Simulation summary

With transition-state theory on HSE06-D3(BJ)//r2SCAN+rVV10, we obtain for the reaction O-[C3H9Si]* + HfCpCl3 → O-Hf(C5H5)Cl2* + [C3H9Si]Cl (HfCpCl3 = trichloro(cyclopentadienyl)hafnium) at a full inhibitor layer of (dimethylamino)trimethylsilane (bound by SiMe3(NMe2) + H* → SiC3H9* + C2H7N; 2.5 per nm²), less one molecule per cell, on amorphous HfO2 with 6.7 OH per nm² (1.19 nm² cell, gas at 10 Pa) (remark: not checked against measurements; one patch of a glass that a learned potential made; with estimated vibrations) a log10 of the rate constant of the reaction from the adsorbed state in s⁻¹ (250 °C) of -10.0.

Calculations on the reaction EtOH → C2H5O* + H* (by C-H scission, with the H going to the surface's N; EtOH = ethanol) on bare TiN(100) (1.16 nm² cell, gas at 10 Pa) with transition-state theory on rev-vdW-DF2//r2SCAN+rVV10 (remark: this method missed its lab check on sticking probabilities; with estimated vibrations) yield a log10 of the rate constant of the reaction from the adsorbed state in s⁻¹ (250 °C) of 1.9.

Calculations on the reaction [C5H9O2]* + HfCl4 → Cl* + [C5H9O2]HfCl3 at a full inhibitor layer of pivalic acid (bound by tBuCOOH + OH* → C5H9O2* + H2O; 2.8 per nm²), less one molecule per cell, on non-crystalline SiO2 with 4.1 surface OH groups per square nanometer (1.45 nm² cell, gas at 10 Pa) with transition-state theory on HSE06-D3(BJ)//r2SCAN+rVV10 (remark: not checked against measurements; one patch of a glass that a learned potential made; the slab has a lower form; with estimated vibrations) yield a log10 of the rate constant of the reaction from the adsorbed state in s⁻¹ (250 °C) of -3.5.

With transition-state theory on optB88-vdW//r2SCAN+rVV10, we obtain for the reaction [C5H7O2]* + Hf(OiPr)4 → OiPr* + [C5H7O2]Hf(OiPr)3* (Hf(OiPr)4 = tetraisopropoxohafnium) at a full inhibitor layer of acetylacetone (enol) (bound by Hacac → C5H7O2* + ½ H2; 2.7 per nm²) on bare (111) face of copper (1.48 nm² cell, gas at 10 Pa) (remark: not checked against measurements; an unconfirmed saddle; with estimated vibrations) a log10 of the rate constant of the reaction from the adsorbed state in s⁻¹ (250 °C) of 5.5.